DFT results

Mn at the Ni position (site 1 of 2) in rhombohedral BaNi4O8 in R-3m, no. 166 (substituted fraction x = 1/8) was studied in r²SCAN (remark: doubtful: it includes the strain energy of another functional's geometry), where its ΔE_sub equals -3.63 eV. Pb substituting for Ge (site 3 of 7) in Sn7Ge7Si2 in P3m1 (1 in 21) was studied in BLYP, where its ΔE_sub equals 0.41 eV. Within optB88-vdW, Sb substituting for S (next to 3 Nb) in NbPtS4 in P-3m1 (1 in 16) (remark: doubtful: it includes the strain energy of another functional's geometry) is found to have a ΔE_sub of 2.06 eV. Within GGA-PBEsol, In at the Mg position in rhombohedral Cu2Mg2Sn2Sr in R-3m, no. 166 (substituted fraction x = 1/8) is found to have a ΔE_sub of 0.56 eV. Ti at the Ta position in tetragonal Al4ScTa2 in I4/mmm, no. 139 (substituted fraction x = 1/8) was studied in PET-OMAD-S (machine-learned potential), where its ΔE_sub equals -0.36 eV. Ge substituting for In (site 2 of 6) in In6Ga2As7Sb in Cm (1 in 18) was studied in GGA-PBEsol (remark: doubtful), where its ΔE_sub equals 0.84 eV. Within AM05, Se at the S position (next to 1 Ge) in orthorhombic Ag2GeS3 in Cmc21, no. 36 (substituted fraction x = 1/24) (remark: doubtful: it includes the strain energy of another functional's geometry) is found to have a ΔE_sub of 0.08 eV. Within MS-B86bl, Hf at the Sc position in hexagonal Ge3La3Sc2 in P63/mcm, no. 193 (substituted fraction x = 1/8) (remark: doubtful: it includes the strain energy of another functional's geometry) is found to have a ΔE_sub of 0.77 eV.